{"compound": "the gas-phase reaction InH2I → InH + HI", "method": "ωB97M-V//PBE0-D3(BJ)", "remark": "not checked against measurements", "one-step activation enthalpy at 298 K [kJ mol⁻¹]": 183.9, "single-step barrier height in Gibbs free energy at 298 K and 1 bar [kJ mol⁻¹]": 182, "single-step barrier height in Gibbs free energy at 500 K and 1 bar [kJ mol⁻¹]": 181, "single-step barrier height in Gibbs free energy at 700 K and 1 bar [kJ mol⁻¹]": 180}
{"compound": "gas-phase reaction NH3 + SiH(NH2)3 → H2 + Si(NH2)4", "system": "second reactant: a molecular model of a hydride on nitride; surface modeled: silicon nitride", "method": "CCSD(T)//ωB97X-D3(BJ)", "remark": "not checked against measurements", "H(TS) − H(separated reactants) at 298 K on the singlet (S = 0) surface [kJ mol⁻¹]": 141.5}
{"compound": "formation of PtH2Cl2(CO)2 from PtCl2(CO)2 and H2 by gas-phase oxidative addition", "method": "PW6B95-D3(BJ)//ωB97X-D3(BJ)", "remark": "the same calculation in ωB97M-V missed its lab check on activation energies", "H(TS) − H(separated reactants) at 298 K on the singlet (S = 0) surface [kJ mol⁻¹]": 141.2}
{"compound": "gas-phase reaction Sc(NMe2)3 → ScH(NMe2)2 + MeN=CH2", "method": "ωB97M-V//PBE0-D3(BJ)", "remark": "not checked against measurements; the saddle lies below the separated products", "one-step activation enthalpy at 298 K [kJ mol⁻¹]": 110.6, "single-step barrier height in Gibbs free energy at 298 K and 1 bar [kJ mol⁻¹]": 108, "single-step barrier height in Gibbs free energy at 500 K and 1 bar [kJ mol⁻¹]": 107, "single-step barrier height in Gibbs free energy at 700 K and 1 bar [kJ mol⁻¹]": 106}
{"compound": "gas-phase reaction HfCl4 + Si(OSiH3)3 → HfCl3 + SiCl(OSiH3)3", "system": "second reactant: a molecular model of an E′ centre, which is a threefold Si with an unpaired electron; surface modeled: silica", "method": "ωB97M-V//ωB97X-D3(BJ)", "remark": "not checked against measurements; the saddle lies below the separated products; another of the model's groups binds in the highest saddle, which may lie too low; strong spin-orbit coupling is left out", "activation enthalpy at 298 K relative to the separated reactants on the doublet surface [kJ mol⁻¹]": -26.5}
{"compound": "gas-phase reaction Al(C2H5)2(acac) → AlH(C2H5)(acac) + C2H4", "system": "acac: acetylacetonate", "method": "optB88-vdW//PBE0-D3(BJ)", "remark": "the same calculation in ωB97M-V missed its lab check on main-group barriers", "ΔH‡(298 K), single step [kJ mol⁻¹]": 202.3}
{"compound": "protolytic elimination of CH3CHCH2 from Pt(CH2CHCH2)2 + HCl to form Pt(CH2CHCH2)Cl in the gas phase", "method": "PBE0-D3(BJ)//ωB97X-D3(BJ)", "remark": "the same calculation in ωB97M-V missed its lab check on activation energies; a lower saddle may exist", "H(TS) − H(separated reactants) at 298 K on the singlet (S = 0) surface [kJ mol⁻¹]": 64.2}
{"compound": "gas-phase reaction Zn(NHtBu)2 → Zn(NH2)(NHtBu) + Me2C=CH2", "method": "PBE0-D3(BJ)", "remark": "not checked against measurements", "one-step activation enthalpy at 298 K [kJ mol⁻¹]": 259.1, "S_TS − S_reactants at 298 K and 1 bar, single step [J/(mol K)]": 4}
{"compound": "the gas-phase reaction Ta(tBu)Cl4 → TaHCl4 + Me2C=CH2", "method": "CCSD(T)//PBE0-D3(BJ)", "remark": "not checked against measurements; the saddle lies below the separated products", "one-step activation enthalpy at 298 K [kJ mol⁻¹]": 89.3}
{"compound": "gas-phase reaction TiCl4 + SiH4 → TiHCl3 + SiH3Cl", "method": "ωB97M-V//PBE0-D3(BJ)", "remark": "not checked against measurements", "one-step activation enthalpy at 298 K relative to the separated reactants [kJ mol⁻¹]": 126.6, "one-step Gibbs free energy barrier at 298 K and 1 bar relative to the separated reactants [kJ mol⁻¹]": 161, "one-step Gibbs free energy barrier at 500 K and 1 bar relative to the separated reactants [kJ mol⁻¹]": 186, "one-step Gibbs free energy barrier at 700 K and 1 bar relative to the separated reactants [kJ mol⁻¹]": 211}
{"compound": "gas-phase reaction Ge(nBu)Cl3 → GeHCl3 + C4H8", "system": "C4H8: 1-butene", "method": "CCSD(T)//PBE0-D3(BJ)", "remark": "not checked against measurements", "one-step activation enthalpy at 298 K [kJ mol⁻¹]": 331.4}
{"compound": "gas-phase protolysis CoCp2 + HCOOH → Co(HCOO)Cp + CpH", "method": "PW6B95-D3(BJ)//ωB97X-D3(BJ)", "remark": "the same calculation in ωB97M-V missed its lab check on activation energies; part of the path wasn't followed, so the barrier may be higher", "activation enthalpy at 298 K relative to the separated reactants on the doublet surface [kJ mol⁻¹]": 86.9}
{"compound": "the gas-phase abstraction Ru(C2H5)Cp(CO)2 + OH → Ru(C2H4)Cp(CO)2 + H2O", "method": "PW6B95-D3(BJ)//ωB97X-D3(BJ)", "remark": "the same calculation in ωB97M-V missed its lab check on activation energies", "activation enthalpy at 298 K relative to the separated reactants on the doublet surface [kJ mol⁻¹]": -17.5}
{"compound": "gas-phase reaction SbEt3 + H2O → SbEt2(OH) + C2H6", "method": "PBE0-D3(BJ)", "remark": "not checked against measurements; the barrier from the reactants' complex may be much higher", "one-step activation enthalpy at 298 K relative to the separated reactants [kJ mol⁻¹]": 173.7, "activation entropy at 298 K and 1 bar for a single step, relative to separated reactants [J/(mol K)]": -145}
{"compound": "gas-phase reaction HMe-amd → CH3NCCH2 + CH3NH2", "system": "HMe-amd: N,N'-dimethylacetamidine", "method": "r2SCAN+rVV10//PBE0-D3(BJ)", "remark": "the same calculation in ωB97M-V missed its lab check on main-group barriers", "ΔH‡(298 K), single step [kJ mol⁻¹]": 297.3}
{"compound": "gas-phase oxidative addition MoCp(CO)(NO) + NH3 → MoH(NH2)Cp(CO)(NO)", "method": "PW6B95-D3(BJ)//ωB97X-D3(BJ) (ωB97X-V for some structures)", "remark": "the same calculation in ωB97M-V missed its lab check on activation energies", "H(TS) − H(separated reactants) at 298 K on the singlet (S = 0) surface [kJ mol⁻¹]": 11.6}
{"compound": "gas-phase reaction Zr(NEtMe)4 + NH3 → Zr(NH2)(NEtMe)3 + HNEtMe", "method": "PBE0-D3(BJ)", "remark": "not checked against measurements; the barrier from the reactants' complex may be much higher", "one-step activation enthalpy at 298 K relative to the separated reactants [kJ mol⁻¹]": 8.8, "activation entropy at 298 K and 1 bar for a single step, relative to separated reactants [J/(mol K)]": -168}
{"compound": "the gas-phase reaction Al(OtBu)3 → Al(OH)(OtBu)2 + Me2C=CH2", "method": "ωB97M(2)//PBE0-D3(BJ)", "remark": "not checked against measurements", "one-step activation enthalpy at 298 K [kJ mol⁻¹]": 250.8}
{"compound": "gas-phase reaction PH2(NHtBu) → PH + tBuNH2", "method": "ωB97M-V//PBE0-D3(BJ)", "remark": "not checked against measurements; the products need a change of spin", "one-step activation enthalpy at 298 K [kJ mol⁻¹]": 228.4, "single-step barrier height in Gibbs free energy at 298 K and 1 bar [kJ mol⁻¹]": 228, "single-step barrier height in Gibbs free energy at 500 K and 1 bar [kJ mol⁻¹]": 229, "single-step barrier height in Gibbs free energy at 700 K and 1 bar [kJ mol⁻¹]": 229}
{"compound": "the gas-phase silylation SnCl2 + Si2H6 → Sn(SiH3)Cl + SiH3Cl", "method": "r2SCAN-D4//ωB97X-D3(BJ)", "remark": "not checked against measurements", "H(TS) − H(separated reactants) at 298 K on the singlet (S = 0) surface [kJ mol⁻¹]": 105.7}
{"compound": "TiBr3 + CH3Br abstraction channel of the gas-phase TiBr4 + CH3 reaction", "method": "PBE0-D3(BJ)//ωB97X-D3(BJ)", "remark": "the same calculation in ωB97M-V missed its lab check on activation energies", "activation enthalpy at 298 K relative to the separated reactants on the doublet surface [kJ mol⁻¹]": 16.3}
{"compound": "gas-phase reaction TaCl4(NHiPr) → TaHCl4 + HN=CMe2", "method": "CCSD(T)//PBE0-D3(BJ)", "remark": "not checked against measurements; the saddle lies below the separated products", "one-step activation enthalpy at 298 K [kJ mol⁻¹]": 158.0}
{"compound": "the gas-phase abstraction TiCl4 + H → TiCl3 + HCl", "method": "r2SCAN-D4//ωB97X-D3(BJ)", "remark": "the same calculation in ωB97M-V missed its lab check on activation energies", "activation enthalpy at 298 K relative to the separated reactants on the doublet surface [kJ mol⁻¹]": 5.3}
{"compound": "vapor-phase ligand metathesis of TiBr4 with Si2H6 giving TiHBr3 and SiH3SiH2Br", "method": "CCSD(T)//ωB97X-D3(BJ)", "remark": "not checked against measurements; its basis overbinds saddles with such heavy atoms, so the barrier is probably too low", "H(TS) − H(separated reactants) at 298 K on the singlet (S = 0) surface [kJ mol⁻¹]": 114.9}